Calculated properties

We ran LDA on the (001) face of Mo1 V3 W3 (P-1, No. 2) (12.1 Å film) and found that its work function is 4.36 eV.
We ran HSE on the (11-20) face of I3 In1 Sn1 (R-3, No. 148) (8.0 Å film) and found that its calculated direct gap Eg,dir is 2.528 eV.
When Sb1 Sc1 Se3 (P21/m, No. 11) is calculated with rVV10, the V/N is 27.1 Å³ per atom.
We ran GGA-PBEsol on a (010)-oriented slab of As4 Au2 La3 (about 8 Å thick (on the ordered crystal's own axes), with P for the outermost As) and found that its work function is 3.79 eV.
When Lu5 S4 Sc1 Se4 (P1, No. 1) is calculated with MACE-MPA-0 (machine-learned potential), the G_VRH is 34.44 GPa, the E_VRH is 83.51 GPa, the ω_max(Γ) of the simulation cell is 276.5 cm⁻¹, the E_mix (ref. Sc3Se2S2 and Lu3Se2S2, both C2/m) is 0.811 meV per atom, the Poisson's ratio (Hill) is 0.212 and the longitudinal sound velocity vl (polycrystalline) is 3.718 km s⁻¹.
When Au1 Y1 (P21/m, No. 11) is calculated with HSE, the calculated VBM–CBM gap is 0.00 eV.
We ran r²SCAN on the (110) face of Pd4 Rh1 Y5 (P4/mmm, No. 123) (7.3 Å film) and found that its DOS near EF (about ±0.2 eV) is 0.607 states/eV per atom.
We ran r²SCAN on Ba1 Bi2 Ca1 Zn1 (Cmc21, No. 36) and found that its electron band mass is 0.26 m_0.
We ran GGA-PBEsol on the (10-10) surface of Y2MnGa3 (P63/mmc) (4.8 Å film) and found that its spin polarization P close to the Fermi level is 2.06 % and its maximum local spin moment is 3.233 μB.
We ran PET-OMAD-S (machine-learned potential) on B1 Cu2 Se3 (Cmc21, No. 36) (remark: without LO-TO splitting) and found that its ω_max(Γ) is 572 cm⁻¹.
When the (010) face of Al5 Ir6 Zr1 (Cmmm, No. 65) (12.5 Å film) is calculated with LDA (remark: doubtful: it includes the strain energy of another functional's geometry), the surface formation energy is 2.68 J/m².
When Zn substituting for Al in La6Al2NO (Fm-3m) (1 in 8) is calculated with GGA-PBEsol, the DOS near EF (about ±0.4 eV) is 0.629 states/eV per atom.